Simulation summary

HSEsol run on TaLi3Se3S (Cm) (remark: without LO-TO splitting) finished: highest optical phonon frequency at Γ = 417 cm⁻¹